bare Mo(110), bis(ethylcyclopentadienyl)ruthenium adsorbed on a full inhibitor layer of (dimethylamino)trimethylsilane (bound by SiMe3(NMe2) → SiC5H14N* + ½ H2; 2.0 per nm²), 1.54 nm² cell
functional: r2SCAN+rVV10
remark: the adsorbed precursor has a lower state, perhaps behind a barrier
shortest distance from the molecule's H to an inhibitor's H: 2.19 Å
height of the precursor's Ru above the undisturbed layer's top heavy atom: 2.4 Å
net Bader charge of the adsorbed molecule: -0.01 e

Cu(111) (clean surface), tricarbonyl(2,3-dimethylbutadiene)ruthenium adsorbed on a full inhibitor layer of acetylacetone (enol) (bound by Hacac → C5H7O2* + ½ H2; 2.7 per nm²), in-plane cell area 1.48 nm²
functional: r2SCAN+rVV10
remark: the inhibitors move aside, over an unknown barrier
shortest distance from the molecule's H to an inhibitor's H: 2.17 Å
height of the precursor's Ru above the undisturbed layer's top heavy atom: 3.2 Å
net Bader charge of the adsorbed molecule: -0.01 e

Ru(0001) (clean surface), tetrakis(ethylmethylamido)hafnium adsorbed on a full inhibitor layer of butanal (bound by butanal → C4H7O* + ½ H2; 3.8 per nm²), in-plane cell area 1.57 nm²
functional: r2SCAN+rVV10
shortest distance from the molecule's H to an inhibitor's H: 2.02 Å
height of the precursor's Hf above the undisturbed layer's top heavy atom: 2.6 Å
net Bader charge of the adsorbed molecule: 0.02 e

amorphous Al2O3 with 7.2 OH/nm², bis(ethylbenzene)molybdenum adsorbed on a full inhibitor layer of ethanol (bound by EtOH + OH* → C2H5O* + H2O; 5.4 per nm²), in-plane cell area 1.11 nm²
functional: r2SCAN+rVV10
remark: crowded by its periodic images; one patch of a glass that a learned potential made; the slab has a lower form
shortest distance from the molecule's H to an inhibitor's H: 2.17 Å
height of the precursor's Mo above the undisturbed layer's top heavy atom: 2.3 Å
net Bader charge of the adsorbed molecule: 0.01 e

amorphous Si3N4, surface groups: 4.3 NH2/nm² + 4.3 NH/nm², tricarbonyl(trimethylenemethane)ruthenium adsorbed on a full inhibitor layer of butylamine (bound by BuNH2 → C4H11N*; 1.7 per nm²), in-plane cell area 1.16 nm²
functional: r2SCAN+rVV10
remark: one patch of a glass that a learned potential made; the reference layer relaxed to a lower form; the slab has a lower form
shortest distance from the molecule's H to an inhibitor's H: 2.25 Å
height of the precursor's Ru above the undisturbed layer's top heavy atom: 0.6 Å
net Bader charge of the adsorbed molecule: -0.02 e

bare TiN(100), bis(ethylbenzene)molybdenum adsorbed on a full inhibitor layer of aniline (bound by aniline → C6H6N* + ½ H2; 4.5 per nm²), less one molecule per cell,, 1.78 nm² cell
functional: r2SCAN+rVV10
shortest distance from the molecule's H to an inhibitor's H: 2.19 Å
height of the precursor's Mo above the undisturbed layer's top heavy atom: 2.2 Å
net Bader charge of the adsorbed molecule: 0.28 e

W(110) (clean surface), bis(cyclopentadienyl)dimethylhafnium adsorbed on a full inhibitor layer of butanal (bound by butanal → C4H7O* + ½ H2; 4.0 per nm²), less one molecule per cell,, in-plane cell area 1.48 nm²
functional: r2SCAN+rVV10
shortest distance from the molecule's H to an inhibitor's H: 2.09 Å
height of the precursor's Hf above the undisturbed layer's top heavy atom: 1.5 Å
net Bader charge of the adsorbed molecule: -0.01 e

hydroxylated m-ZrO2(-111) slab carrying 4.5 bridging OH per nm², bis(ethylcyclopentadienyl)ruthenium adsorbed on a full inhibitor layer of ethanol (bound by EtOH + OH* → C2H5O* + H2O; 4.5 per nm²), in-plane cell area 1.33 nm²
functional: r2SCAN+rVV10
shortest distance from the molecule's H to an inhibitor's H: 2.09 Å
height of the precursor's Ru above the undisturbed layer's top heavy atom: 2.0 Å
net Bader charge of the adsorbed molecule: 0.01 e

amorphous SiO2 with 4.1 OH per nm², (1,3-cyclohexadiene)(p-cymene)ruthenium adsorbed on a full inhibitor layer of (dimethylamino)trimethylsilane (bound by SiMe3(NMe2) + H* → SiC3H9* + C2H7N; 2.8 per nm²), less one molecule per cell,, 1.45 nm² cell
functional: r2SCAN+rVV10
remark: one patch of a glass that a learned potential made; the slab has a lower form
shortest distance from the molecule's H to an inhibitor's H: 2.06 Å
height of the precursor's Ru above the undisturbed layer's top heavy atom: 1.1 Å
net Bader charge of the adsorbed molecule: 0.01 e

Cu2O(100) with a bridging OH density of 5.6 nm⁻², as a model of the native oxide on Cu, bis(ethylcyclopentadienyl)ruthenium adsorbed on a full inhibitor layer of aniline (bound by aniline + OH* → C6H6N* + H2O; 4.2 per nm²), in-plane cell area 1.43 nm²
functional: r2SCAN+rVV10
shortest distance from the molecule's H to an inhibitor's H: 2.20 Å
height of the precursor's Ru above the undisturbed layer's top heavy atom: 3.0 Å
net Bader charge of the adsorbed molecule: 0.00 e